W6InSn (space group Pm-3), in the Nb6InSn lattice
functional: DFT-PBEsol
density of states N(E) averaged over approximately E_F ± 0.2 eV: 0.610 states/eV per atom